water-solvated [CuI2(H2O)3] complex, square pyramidal, doublet by ωB97M-V/SMD//B3LYP-D4 with no outer waters => intrinsic atomic orbital partial charge on copper 1.10 e, average IAO charge per I ligand -0.64 e, average intrinsic atomic orbital (IAO) charge per coordinated water molecule 0.06 e, q_IAO(most positive H) 0.434 e, Cu atomic spin density 0.54